Calculated properties

Task: estimate the r2SCAN+rVV10 result for W7Co (C2/m) (on the lattice of W7Mo).
Answer: calculated band gap 0.00 eV

Task: estimate the DFT (PBEsol) result for Ba3C (No. 193).
Answer: calculated band gap 0.00 eV

Task: estimate the DFT (LDA) result for HfNbTi2O8 (Pmmm).
Answer: calculated band gap 0.00 eV

Q: What does hybrid DFT (HSE06) give for B2NP (P-6m2)?
A: The calculated band gap is 0.00 eV.

Q: What does GFN1-xTB (tight binding) give for 3C-carborundum (+2.4% [001] uniaxial strain)?
A: The calculated band gap is 1.85 eV.
In experiments on unstrained SiC (beta, F-43m), the band gap is 2.4 eV.

Q: What does DFT (PBE) give for tungsten mononitride (No. 186)?
A: The calculated band gap is 0.00 eV.

Task: estimate the PBE+D3(BJ)+SOC result for wurtzite magnesium telluride (pressurized to 2 GPa).
Answer: calculated band gap 2.65 eV
In experiments on MgTe (β, wurtzite, P63mc) at ambient pressure, the band gap is 3.49 eV (direct).

Task: estimate the DFT (LDA) result for Zr2GeSiO8 (I-4).
Answer: calculated band gap 4.01 eV

Q: What does hybrid DFT (HSE06) give for CsBa2AsBr2 (No. 187) (under biaxial strain of -1.5% in the (0001) plane)?
A: The calculated band gap is 1.48 eV.

Q: What does hybrid DFT (HSE06) give for hafnium orthosilicate (No. 65) (under biaxial strain of -1.2% in the (001) plane)?
A: The calculated band gap is 3.54 eV.
Experimentally, unstrained HfSiO4 (amorphous) has a band gap of 6.0 eV.

Task: estimate the DFT (LDA) result for Mg2CdZnO4 (P3m1) (+3.6% biaxial strain in the (11-20) plane).
Answer: calculated band gap 0.65 eV

Q: What does HSE06@PBE give for orthorhombic tridymite (silicon dioxide) (No. 20)?
A: The calculated band gap is 7.42 eV.
In experiments on SiO2 (phase not stated), the band gap is 9.0 eV (300 K).

Task: estimate the LAK result for ordered ZnSn0.5Ge0.5O3 (No. 12) (+2% [001] uniaxial strain, lateral dimensions fixed).
Answer: calculated band gap 2.26 eV

Q: What does hybrid DFT (HSE06) give for ordered Mg0.2Zn0.8Te (No. 160)?
A: The calculated band gap is 2.40 eV.

Q: What does DFT (PBEsol) give for Zr4Ti3N7 (No. 12) (under biaxial strain of -1% in the (001) plane)?
A: The calculated band gap is 0.00 eV.

Q: What does PBE0@PBE give for Pb2AlNbO6 (No. 123) ((110)-plane biaxial strain: +3.6%, cell clamped out of plane)?
A: The calculated band gap is 3.35 eV.